Simulation summary

At the HSEsol, of the electrons alone, at long wavelengths level, tetragonal zinc beryllium telluride (ZnBeTe2) in P-4m2, tetragonal shows a birefringence of 0.015 and a RI of 2.680.